Calculations on the C_O-S_O associate in m-HfO₂ (charge +4, at a 3-fold site of O, C1 symmetry, atom: the defect's C, with 2 O and 2 Hf as neighbours) with DFT-r2SCAN yield an on-site force constant along the stiffest axis (all other atoms fixed) of 51.8 eV/Å², a second-largest eigenvalue of the single-atom Hessian (all other atoms frozen) of 41.1 eV/Å² and a self-force constant along the softest principal axis with the rest of the lattice frozen of 13.4 eV/Å².
Calculations on Li on Zn's site next to N on O's site in wurtzite ZnO (space group P63mc) (charge -1, C3v symmetry, atom: the defect's Li, with 3 O and 1 N as neighbours) with DFT-r2SCAN yield an on-site force constant along the stiffest axis (all other atoms fixed) of 5.44 eV/Å², a second-largest eigenvalue of the single-atom Hessian (all other atoms frozen) of 5.38 eV/Å² and a self-force constant along the softest principal axis with the rest of the lattice frozen of 2.66 eV/Å².
Calculations on C on O's site next to Mg on Al's site in α-Al2O3 (space group R-3c) (charge +1, C1 symmetry, atom: the defect's C, with 2 O, 2 Al and 1 Mg as neighbours) with DFT-r2SCAN yield an on-site force constant along the stiffest axis (all other atoms fixed) of 28.3 eV/Å², a second-largest eigenvalue of the single-atom Hessian (all other atoms frozen) of 22.3 eV/Å² and a self-force constant along the softest principal axis with the rest of the lattice frozen of 15.4 eV/Å².
With DFT-r2SCAN, we obtain for C on Si's site next to interstitial K in α-quartz SiO2 (space group P3221) (charge 0, C1 symmetry, atom: the defect's C, with 3 O and 1 K as neighbours) an on-site force constant along the stiffest axis (all other atoms fixed) of 51.2 eV/Å², a second-largest eigenvalue of the single-atom Hessian (all other atoms frozen) of 37.6 eV/Å² and a self-force constant along the softest principal axis with the rest of the lattice frozen of 25.0 eV/Å².
With DFT-r2SCAN, we obtain for the Al_Zn-Oᵢ associate in InGaZnO₄ (space group P2/m) (Ga and Zn ordered in rows, charge -1, C1 symmetry, atom: the defect's Al, with 5 O as neighbours) (remark: further local modes may be missing) an on-site force constant along the stiffest axis (all other atoms fixed) of 28.2 eV/Å², a second-largest eigenvalue of the single-atom Hessian (all other atoms frozen) of 25.7 eV/Å² and a self-force constant along the softest principal axis with the rest of the lattice frozen of 12.6 eV/Å².
Calculations on the P_Si-Cᵢ associate in 4H-SiC (4H polytype, charge +1, Cs symmetry, atom: the defect's C, with 1 C and 2 Si as neighbours) with DFT-r2SCAN (remark: the ground state's spin is unsure) yield an on-site force constant along the stiffest axis (all other atoms fixed) of 52.3 eV/Å², a second-largest eigenvalue of the single-atom Hessian (all other atoms frozen) of 36.0 eV/Å² and a self-force constant along the softest principal axis with the rest of the lattice frozen of 5.38 eV/Å².
With DFT-r2SCAN, we obtain for the Al_Si-N_Si associate in diamond cubic Si (charge 0, C3v symmetry, atom: the defect's N, with 3 Si and 1 Al as neighbours) an on-site force constant along the stiffest axis (all other atoms fixed) of 10.8 eV/Å², a second-largest eigenvalue of the single-atom Hessian (all other atoms frozen) of 10.5 eV/Å² and a self-force constant along the softest principal axis with the rest of the lattice frozen of 9.80 eV/Å².
With DFT-r2SCAN, we obtain for the Mg_C-N_C associate in diamond (C) (charge +1, C3v symmetry, atom: the defect's N, with 3 C and 1 Mg as neighbours) an on-site force constant along the stiffest axis (all other atoms fixed) of 48.6 eV/Å², a second-largest eigenvalue of the single-atom Hessian (all other atoms frozen) of 41.5 eV/Å² and a self-force constant along the softest principal axis with the rest of the lattice frozen of 41.0 eV/Å².
Calculations on the C_O-C_O associate in monoclinic ZrO₂ (charge +4, at a 3-fold site of O, C1 symmetry, atom: one of the defect's two C, with 1 C, 4 Zr and 5 O as neighbours) with DFT-r2SCAN yield an on-site force constant along the stiffest axis (all other atoms fixed) of 61.9 eV/Å², a second-largest eigenvalue of the single-atom Hessian (all other atoms frozen) of 10.3 eV/Å² and a self-force constant along the softest principal axis with the rest of the lattice frozen of 9.12 eV/Å².
With DFT-r2SCAN, we obtain for the S_Ge-Oᵢ associate in diamond-cubic Ge (space group Fd3̄m) (at the measured lattice, charge 0, C1 symmetry, atom: the defect's O, with 2 Ge as neighbours) an on-site force constant along the stiffest axis (all other atoms fixed) of 36.6 eV/Å², a second-largest eigenvalue of the single-atom Hessian (all other atoms frozen) of 8.27 eV/Å² and a self-force constant along the softest principal axis with the rest of the lattice frozen of 0.93 eV/Å².
Calculations on the Ti_Hf-Hᵢ associate in ordered Hf₀.₅Zr₀.₅O₂ (space group Pc) (polar orthorhombic phase, Hf and Zr in alternate (001) planes, charge +1, C1 symmetry, atom: the defect's H, with 1 O, 1 Ti and 1 Zr as neighbours) with DFT-r2SCAN yield an on-site force constant along the stiffest axis (all other atoms fixed) of 46.0 eV/Å², a second-largest eigenvalue of the single-atom Hessian (all other atoms frozen) of 2.99 eV/Å², a self-force constant along the softest principal axis with the rest of the lattice frozen of 2.06 eV/Å² and a harmonic ZPE(H) − ZPE(D) of 91 meV.
With DFT-r2SCAN, we obtain for the Be_Ga-Hᵢ associate in beta-Ga₂O₃ (space group C2/m) (charge 0, at a 4-fold site of Ga, Cs symmetry, atom: the defect's Be, with 4 O as neighbours) an on-site force constant along the stiffest axis (all other atoms fixed) of 19.1 eV/Å², a second-largest eigenvalue of the single-atom Hessian (all other atoms frozen) of 13.6 eV/Å² and a self-force constant along the softest principal axis with the rest of the lattice frozen of 5.61 eV/Å².
With DFT-r2SCAN, we obtain for the C_Si-Hᵢ associate in β-Si₃N₄ (space group P6₃/m) (charge -1, Cs symmetry, atom: the defect's H, with 1 C as neighbours) (remark: the defect has a further local mode, which wasn't calculated) an on-site force constant along the stiffest axis (all other atoms fixed) of 31.4 eV/Å², a second-largest eigenvalue of the single-atom Hessian (all other atoms frozen) of 7.17 eV/Å², a self-force constant along the softest principal axis with the rest of the lattice frozen of 6.76 eV/Å² and a harmonic ZPE(H) − ZPE(D) of 100 meV.
With DFT-r2SCAN, we obtain for Hᵢ in cubic Y₂O₃ (charge -1, C3 symmetry, atom: the defect's H, with 4 Y and 6 O as neighbours) an on-site force constant along the stiffest axis (all other atoms fixed) of 4.69 eV/Å², a second-largest eigenvalue of the single-atom Hessian (all other atoms frozen) of 4.66 eV/Å², a self-force constant along the softest principal axis with the rest of the lattice frozen of 3.49 eV/Å² and a harmonic ZPE(H) − ZPE(D) of 58 meV.